Computed values

r²SCAN gives Rh4Zn3As in P4/mmm a DOS(EF) of 0.25 per eV per atom.